Computed values

The reaction SiHCl3(g) → SiHCl2* + Cl* (dissociative adsorption) at the two atoms of one dimer (bare Si and bare Si) on otherwise H-covered Si(001)-2×1, with one Ge atom in the nearest like top site that isn't bonded to the site (2.36 nm² cell) was studied in transition-state theory on r2SCAN+rVV10 (remark: this method missed its lab check on barriers), where its log k (base 10, s⁻¹) referenced to the adsorbed state, T = 800 °C equals 11.0 and its log k (base 10, s⁻¹) referenced to the adsorbed state, T = 1000 °C equals 11.1.

The reaction O-H* + O-Ru(C5H5)* → (O)2Ru* + CpH (later ligand exchange; following O-H* + RuCp2 → O-Ru(C5H5)* + CpH; the grafted Ru is bonded to one O and one OH of the surface) on amorphous SiO2 with 4.1 OH per nm² (1.45 nm² cell) was studied in transition-state theory on r2SCAN+rVV10 (remark: this method missed its lab check on barriers; a spin crossing wasn't calculated; may be largely strain; one patch of a glass that a learned potential made; the products lie above the transition state), where its log10[k(100 °C)/s⁻¹] equals 0.3, its log10[k(200 °C)/s⁻¹] equals 2.9, its log10[k(300 °C)/s⁻¹] equals 4.7 and its log10[k(400 °C)/s⁻¹] equals 5.9.